DFT results

| compound | symmetry | system | method | remark | common logarithm of the vacancy content per matrix atom that puts half of the B in B–vacancy complexes at 100 °C | common logarithm of the vacancy content per matrix atom that puts half of the B in B–vacancy complexes at 400 °C | common logarithm of the vacancy content per matrix atom that puts half of the B in B–vacancy complexes at 800 °C |
|---|---|---|---|---|---|---|---|
| Ti2CN | I41/amd, no. 141 | B trapped at a vacancy of C | DFT-r2SCAN | not checked against measurements; the lone vacancy reconstructs, with one N atom moved from its own site to a site of C | -53.1 | -29.1 | -18.0 |
| dinickel silicide | Pnma, no. 62 | B trapped at a vacancy of Si | PBEsol on rescaled r2SCAN geometries | not checked against measurements | -42.2 | -23.7 | -15.2 |